First-principles data

compound  space group  theory  lattice constant a [Å]  lattice constant b [Å]  lattice constant c [Å]  density [g/cm³]  mean distance to the nearest neighbour [Å]  β of the conventional cell [°]
Al<sub>3</sub>AsPSb  No. 8  HSE06 hybrid DFT  21.21  4.080  7.084  3.546  2.444  109.4